First-principles data

Task: estimate the r2SCAN+rVV10 result for an O atom (in C5H5MgO3; bonded to 2 O) of the adsorbed product of the step O-Mg(C5H5)* + O3 → O-Mg(C5H5O3)* (earlier: MgCp2 binds at O-H and loses Cp as CpH) on (101) face of alpha-cristobalite SiO$_{2}$ carrying 4.9 hydroxyls per square nanometre as single silanols (coverage 0.61 × 10¹⁴ cm⁻²) (remark: the product may have lower forms).
Answer: shortest bond length O-O 1.42 Å, longest bond length O-O 1.48 Å and height above the adsorbate-free surface's top heavy atom 2.6 Å

Task: estimate the r2SCAN+rVV10 result for an O atom (in C4H10GaO3; bonded to 2 O; accepting an H bond from O) of the adsorbed product of the step O-GaEt2* + O3 → O-GaEt(CH2CH2-OOOH)* (earlier: GaEt3 binds at O-H and loses Et as C2H6) on hydroxylated β-Ga2O3(010), with 5.8 terminal OH and 5.8 bridging OH per nm² (coverage 0.73 per nm²) (remark: the product may have lower forms).
Answer: shortest bond length O-O 1.41 Å, longest bond length O-O 1.46 Å, hydrogen-bond length from H to its acceptor (accepted from O) 1.91 Å and height above the adsorbate-free surface's top heavy atom 0.7 Å